According to r2SCAN, AgCu2PSe4 (space group I-42m) has an incompressibility of 64 GPa.
According to PBEsol, Al2Hf6N (space group Fm-3m) has an incompressibility of 138 GPa.
According to r²SCAN+U, FeCu16Sr7O24 (space group Cm) has an incompressibility of 100 GPa.
According to r2SCAN, Co2Tb3Ge4 (space group C2/m) has an incompressibility of 98 GPa.
At the r²SCAN+D4 level, HfLi2I6 (space group R-3) shows an incompressibility of 13 GPa.
According to PBEsol, Al2Ta3N (space group P4132) has an incompressibility of 226 GPa.
According to r2SCAN, CaGaP (space group Pnma) has an incompressibility of 58 GPa.
According to r2SCAN, Cd8Dy (space group I4/mmm) has an incompressibility of 60 GPa.